[HSE] NiCuTe (space group F-43m), -3% biaxial strain in the (001) plane, other dimensions held (remark: without LO-TO splitting): highest Γ-point phonon frequency = 251 cm-1
[PBEsol+D3] AlPS4 (space group #16): theoretical band gap = 2.5 eV